According to PBE, orthorhombic CrHTi(010) surface (space group No. 38) (8.0 Å thick film) (remark: doubtful) has a DOS within ~0.2 eV of E$_F$ of 0.945 states/eV per atom.

According to PBE, the $\mathrm{Cd_{Lu}}$ defect in trigonal F$_3$Lu (space group No. 164) (+1.2% (0001) epitaxial strain, dopant fraction 1/9) has a maximum site-projected spin moment of 0.078 μ_B.

According to HSE06, WMoTe3S (space group P3m1) has a calculated bandgap energy of 0.78 eV.

At the PBEsol level, moissanite-6H (CSi) shows a lattice parameter a of 3.078 angstrom and a unit-cell parameter c of 15.10 angstrom. Experimentally, it has a = 3.08, c = 15.07 Å (moissanite, 6 formula units per cell).